First-principles data

1. Yb4H4BrCl3 (I4mm): r2SCAN formation energy from the elements -1.65 eV per atom
2. Rb2SrZn2SeS3 (Cm, #8): r2SCAN formation energy from the elements -1.44 eV per atom